Simulation summary

Task: estimate the r²SCAN result for arsenic in silicon (001) under antimony at Δμ = −0.65 eV.
Answer: specific surface energy 0.991 J/m2, clearing threshold in Δμ -1.07 eV, distance in chemical potential to a phase boundary 0.42 eV and energy of the segregated relative to the unsegregated state -1.36 eV